Q: What does r2SCAN+U+rVV10 give for NaTlCuCl6 (C2, monoclinic)?
A: The barycentre of the filled part of the Cl 3p band referenced to the valence band edge Ev is -1.54 eV.

Q: What does r2SCAN+rVV10 give for AsSeS (P21)?
A: The barycentre of the filled part of the S 3p band referenced to the valence band edge Ev is -3.18 eV.

Task: estimate the r2SCAN+rVV10 result for Pb5AuCl12 (C2/m, monoclinic).
Answer: barycentre of the filled part of the Cl 3p band referenced to the valence band edge Ev -2.79 eV

Task: estimate the r2SCAN+rVV10 result for Tl2AgBrCl3 (Amm2, orthorhombic).
Answer: barycentre of the filled part of the Br 4p band referenced to the valence band edge Ev -2.01 eV, 3p orbital population per Cl atom (occupied states) 5.4 and barycentre of the filled part of the Cl 3p band referenced to the valence band edge Ev -2.55 eV

Task: estimate the r2SCAN+rVV10 result for MnThTe3 (Cmcm, orthorhombic).
Answer: barycentre of the filled part of the Te 5s band referenced to the valence band edge Ev -11.25 eV, 5p orbital population per Te atom (occupied states) 4.6 and barycentre of the filled part of the Te 5p band referenced to the valence band edge Ev -2.90 eV

Task: estimate the r2SCAN+rVV10 result for RbNpSnTe3 (P21/m).
Answer: barycentre of the filled part of the Sn 5s band referenced to the valence band edge Ev -6.85 eV, 5p orbital population per Sn atom (occupied states) 2.2, 5s orbital population per Te atom (occupied states) 1.7, barycentre of the filled part of the Te 5s band referenced to the valence band edge Ev -10.98 eV, 5p orbital population per Te atom (occupied states) 4.5 and barycentre of the filled part of the Te 5p band referenced to the valence band edge Ev -2.42 eV

Task: estimate the r2SCAN+rVV10 result for Rb3Bi2Br9 (P21/c, monoclinic).
Answer: barycentre of the filled part of the Br 4p band referenced to the valence band edge Ev -1.40 eV

Task: estimate the r2SCAN+rVV10 result for KAgPuS3 (Cmcm, orthorhombic).
Answer: barycentre of the filled part of the Pu 5f band referenced to the valence band edge Ev -1.42 eV, 3p orbital population per S atom (occupied states) 4.6 and barycentre of the filled part of the S 3p band referenced to the valence band edge Ev -2.42 eV

Task: estimate the r2SCAN+rVV10 result for BaLuCuTe2Se (Cmcm).
Answer: barycentre of the filled part of the Cu 3d band referenced to the valence band edge Ev -2.11 eV, 5s orbital population per Te atom (occupied states) 1.8, barycentre of the filled part of the Te 5s band referenced to the valence band edge Ev -10.95 eV, 5p orbital population per Te atom (occupied states) 4.9, barycentre of the filled part of the Te 5p band referenced to the valence band edge Ev -2.52 eV and 4p orbital population per Se atom (occupied states) 5.0

Task: estimate the r²SCAN result for Lu2ZnS4 (Pnma, orthorhombic).
Answer: barycentre of the filled part of the S 3p band referenced to the valence band edge Ev -2.08 eV

Q: What does r2SCAN+rVV10 give for Ra2PaAs3 (C2/m, monoclinic)?
A: The barycentre of the filled part of the As 4p band referenced to the valence band edge Ev is -1.29 eV.

Task: estimate the r2SCAN+rVV10 result for AgPuBr6 (C2/m, monoclinic).
Answer: barycentre of the filled part of the Br 4p band referenced to the valence band edge Ev -1.86 eV

Task: estimate the r2SCAN+rVV10 result for BaZrSeS2 (P4/mmm, tetragonal).
Answer: barycentre of the filled part of the S 3p band referenced to the valence band edge Ev -2.43 eV

Q: What does r2SCAN+rVV10 give for RbLaTeSe (R3m, rhombohedral)?
A: The barycentre of the filled part of the Te 5s band referenced to the valence band edge Ev is -9.36 eV, the 5p orbital population per Te atom (occupied states) is 4.8, the barycentre of the filled part of the Te 5p band referenced to the valence band edge Ev is -0.99 eV, the 4p orbital population per Se atom (occupied states) is 4.9 and the barycentre of the filled part of the Se 4p band referenced to the valence band edge Ev is -1.62 eV.

Task: estimate the r2SCAN+rVV10 result for FrGaSeS (P-1, triclinic).
Answer: barycentre of the filled part of the S 3p band referenced to the valence band edge Ev -1.76 eV

Task: estimate the r2SCAN+rVV10 result for Ho4Te3S4 (C2/m, monoclinic).
Answer: barycentre of the filled part of the S 3p band referenced to the valence band edge Ev -2.38 eV

Q: What does r2SCAN+rVV10 give for Tl2TiI5Br (I4mm, tetragonal)?
A: The barycentre of the filled part of the I 5p band referenced to the valence band edge Ev is -1.92 eV, the 4p orbital population per Br atom (occupied states) is 5.3 and the barycentre of the filled part of the Br 4p band referenced to the valence band edge Ev is -2.64 eV.

Task: estimate the r2SCAN+rVV10 result for K5BiCl8 (I-4, tetragonal).
Answer: barycentre of the filled part of the Cl 3p band referenced to the valence band edge Ev -1.09 eV

Q: What does r2SCAN+rVV10 give for Rb3Ag2CeCl9 (P-3m1, trigonal)?
A: The barycentre of the filled part of the Ce 4f band referenced to the valence band edge Ev is -1.89 eV, the 3p orbital population per Cl atom (occupied states) is 5.5 and the barycentre of the filled part of the Cl 3p band referenced to the valence band edge Ev is -3.08 eV.

Task: estimate the r2SCAN+rVV10 result for ordered Cs0.5Li0.5LaS2 (Cmcm, orthorhombic).
Answer: barycentre of the filled part of the S 3p band referenced to the valence band edge Ev -1.19 eV

Q: What does r2SCAN+rVV10 give for AgInSnSe3 (Cmcm)?
A: The barycentre of the filled part of the Sn 5s band referenced to the valence band edge Ev is -6.31 eV, the 5p orbital population per Sn atom (occupied states) is 1.9, the 4p orbital population per Se atom (occupied states) is 4.6 and the barycentre of the filled part of the Se 4p band referenced to the valence band edge Ev is -2.80 eV.

Q: What does r2SCAN+U+rVV10 give for CsTlFe2Cl8 (C2/m, monoclinic)?
A: The barycentre of the filled part of the Fe 3d band referenced to the valence band edge Ev is -5.29 eV, the 3p orbital population per Cl atom (occupied states) is 5.5 and the barycentre of the filled part of the Cl 3p band referenced to the valence band edge Ev is -1.51 eV.

Task: estimate the r2SCAN+rVV10 result for LiTlBaBr4 (P21/m, monoclinic).
Answer: barycentre of the filled part of the Br 4p band referenced to the valence band edge Ev -1.25 eV

Q: What does r²SCAN give for LiCuThS3 (Cmcm, orthorhombic)?
A: The barycentre of the filled part of the S 3p band referenced to the valence band edge Ev is -2.65 eV.

Task: estimate the r2SCAN+rVV10 result for LaSc3Te6 (P21/m, monoclinic).
Answer: barycentre of the filled part of the Te 5s band referenced to the valence band edge Ev -11.11 eV, 5p orbital population per Te atom (occupied states) 4.6 and barycentre of the filled part of the Te 5p band referenced to the valence band edge Ev -2.71 eV

Q: What does r²SCAN give for LiTlZnSe2 (C2/m, monoclinic)?
A: The barycentre of the filled part of the Se 4p band referenced to the valence band edge Ev is -2.08 eV.

Task: estimate the r2SCAN+rVV10 result for Sb3SeI4Cl3 (P3m1).
Answer: barycentre of the filled part of the I 5p band referenced to the valence band edge Ev -1.76 eV, 3p orbital population per Cl atom (occupied states) 5.4 and barycentre of the filled part of the Cl 3p band referenced to the valence band edge Ev -2.89 eV

Q: What does r2SCAN+U give for BaPuCl4 (C2/c)?
A: The barycentre of the filled part of the Cl 3p band referenced to the valence band edge Ev is -4.94 eV.

Q: What does r²SCAN give for SrGa2As2 (P2/m)?
A: The barycentre of the filled part of the As 4p band referenced to the valence band edge Ev is -3.01 eV.

Task: estimate the r2SCAN+rVV10 result for RbBe2InCl6 (C2/c).
Answer: barycentre of the filled part of the Cl 3p band referenced to the valence band edge Ev -2.62 eV

Q: What does r2SCAN+rVV10 give for magnesium indium telluride (I-42m, tetragonal)?
A: The barycentre of the filled part of the Te 5p band referenced to the valence band edge Ev is -1.94 eV.

Task: estimate the r2SCAN+rVV10 result for Na2Ga2Te3Se (C2).
Answer: barycentre of the filled part of the Te 5p band referenced to the valence band edge Ev -1.72 eV, 4p orbital population per Se atom (occupied states) 4.7 and barycentre of the filled part of the Se 4p band referenced to the valence band edge Ev -2.23 eV